Calculations on YZrI6 [P2/m] with r2SCAN+rVV10 yield a magnetic moment per atom of 0.0 Bohr magnetons per atom.